Relaxed structures from a DFT study of an ordered monolayer of the phosphonic acid C11H23O3P (R-PO(OH)2 → RPO3H* + H*, R = undec-10-enyl, H* on a surface anion) on bare GaN(10-10)

They can include metastable forms, forms that only their symmetry keeps from distorting, and reference structures, such as a clean host or a free molecule. Many lattices were held, and may come from another functional. Learned potentials proposed many of the starting structures, and made any amorphous part.

A slab (22 C, 40 Ga, 46 H, 40 N, 6 O and 2 P atoms), relaxed in rev-vdW-DF2 with the first 40 atoms held:
156
Lattice="-2.1454 10.6106 0 -8.053 1.5158 0 0 0 48" pbc="T T F"
N -2.328 0.959 1
N -7.589 3.991 1
N -4.797 5.507 1
N -2.005 7.022 1
N -7.266 10.054 1
Ga -6.734 2.416 1.248
Ga -3.942 3.932 1.248
Ga -1.15 5.448 1.248
Ga -6.411 8.479 1.248
Ga -3.619 9.995 1.248
Ga -1.228 2.262 1.797
Ga -6.489 5.293 1.797
Ga -3.697 6.809 1.797
Ga -8.957 9.841 1.797
Ga -6.165 11.357 1.797
N -4.948 2.455 1.881
N -2.155 3.97 1.881
N -7.416 7.002 1.881
N -4.624 8.518 1.881
N -9.885 11.549 1.881
N -0.935 1.723 3.729
N -6.196 4.754 3.729
N -3.404 6.27 3.729
N -8.665 9.302 3.729
N -5.873 10.818 3.729
Ga -0.011 0.02 3.779
Ga -5.272 3.052 3.779
Ga -2.48 4.567 3.779
Ga -7.74 7.599 3.779
Ga -4.948 9.115 3.779
Ga -2.63 1.514 4.622
N -6.354 1.715 4.649
N -3.561 3.231 4.649
Ga -7.89 4.546 4.622
Ga -5.098 6.062 4.622
N -8.822 6.263 4.649
Ga -2.306 7.578 4.622
N -6.03 7.778 4.649
N -3.238 9.294 4.649
Ga -7.567 10.609 4.622
N -2.318 0.968 6.494
Ga -6.664 2.284 6.509
Ga -3.86 3.793 6.514
N -7.608 3.992 6.491
Ga -1.081 5.31 6.513
N -4.795 5.507 6.485
N -2.007 7.032 6.507
Ga -6.339 8.346 6.51
Ga -3.539 9.856 6.524
N -7.269 10.059 6.487
Ga -4.02 0.762 7.407
N -4.957 2.477 7.425
Ga -6.505 5.306 7.395
Ga -3.72 6.825 7.41
N -7.437 7.028 7.437
N -4.649 8.534 7.433
Ga -8.956 9.875 7.418
Ga -1.233 2.264 7.464
N -2.162 3.993 7.463
N -9.887 11.589 7.45
N -6.201 4.749 9.211
N -5.875 10.819 9.229
Ga -5.274 3.05 9.263
Ga -2.459 4.545 9.317
N -3.396 6.241 9.304
Ga -7.725 7.572 9.29
Ga -4.924 9.131 9.315
N -8.637 9.286 9.313
Ga -2.181 10.609 9.346
N -0.948 1.721 9.355
Ga -2.378 7.715 9.96
N -6.333 1.701 10.182
N -3.562 3.215 10.166
Ga -7.848 4.522 10.236
Ga -5.119 6.044 10.183
N -8.799 6.233 10.211
N -6.014 7.755 10.156
N -3.248 9.297 10.174
Ga -7.53 10.619 10.221
Ga -2.667 1.473 10.255
H -6.488 2.047 11.146
H -3.766 3.524 11.133
H -6.219 8.007 11.14
H -8.838 6.514 11.208
O -7.182 3.996 11.906
O -4.968 5.29 11.869
O -7.009 10.046 11.885
O -2.823 1.029 12.026
H -4.577 8.828 12.383
P -6.337 5.118 12.691
O -7.1 6.411 12.738
P -5.935 10.704 12.882
H -2.423 8.076 13.304
C -4.906 9.29 13.332
H -4.001 3.435 13.506
H -3.098 10.446 13.669
H -5.551 8.558 13.849
O -6.569 11.426 14.011
H -3.75 5.042 14.218
C -3.662 9.63 14.158
C -4.302 4.092 14.341
C -5.817 4.354 14.251
C -2.766 8.4 14.313
H -6.372 3.406 14.352
H -8.384 8.54 14.381
H -2.127 2.555 14.713
H -3.371 7.558 14.705
H -8.96 10.927 14.803
H -6.16 5.02 15.061
H -3.964 10.008 15.152
C -9.603 10.125 15.211
H -6.459 7.411 15.447
C -8.771 8.852 15.371
C -2.387 3.088 15.649
C -3.885 3.4 15.636
H -1.805 4.032 15.647
H -4.444 2.455 15.724
H -1.371 6.511 15.721
H -8.246 2.94 15.917
H -6.964 9.849 15.997
H -1.896 8.954 16.205
H -4.413 6.369 16.292
C -7.599 9.011 16.34
H -4.143 4.023 16.511
C -6.76 7.74 16.462
H -2.554 1.286 16.816
C -1.974 2.229 16.843
C -0.482 1.902 16.874
H -7.953 4.359 16.935
H -7.39 6.922 16.865
H -4.898 8.734 16.951
H -6.315 1.78 17.115
C -4.664 6.614 17.345
C -5.511 7.894 17.332
H -7.984 9.292 17.34
H -5.269 5.77 17.724
H -2.262 2.737 17.783
H -2.759 7.585 17.906
C -8.138 2.501 18.033
H -2.791 10.643 17.951
C -6.64 2.207 18.082
C -3.392 6.715 18.129
H -6.079 3.153 18.202
H -6.514 11.13 18.307
H -5.797 8.164 18.365
H -0.404 1.444 18.989
C -2.982 5.832 19.045
H -8.954 10.911 19.075
C -4.777 0.954 19.228
C -6.246 1.245 19.213
H -3.583 4.954 19.298
H -2.035 5.954 19.574
H -2.882 0.98 20.184
C -3.949 1.203 20.246
H -6.558 1.659 20.188
H -4.31 1.639 21.182
